optB88-vdW predicts that orthorhombic IrRh (Pmmm, #47) has a density of states within about 0.2 eV of the Fermi level of 1.143 states/eV per atom. r2SCAN+D3(BJ) predicts that Be (Im-3m) (remark: doubtful) has a density of states within about 0.2 eV of the Fermi level of 0.117 states/eV per atom. r2SCAN+rVV10 predicts that trigonal Ge2SeCTe5 (P3m1, #156) (remark: doubtful: the average over energy may be far from the value at the Fermi level itself, and can even change the other way) has a density of states within about 0.2 eV of the Fermi level of 0.177 states/eV per atom. GFN1-xTB (tight binding) predicts that a 2D sheet of NbSSe (in-plane strain: +0.5%, biaxial) has a density of states within about 0.2 eV of the Fermi level of 1.545 states/eV per atom, an energy relative to the unstrained cell of 0.413 meV/atom and a mean in-plane stress, positive in tension of 0.353 N/m.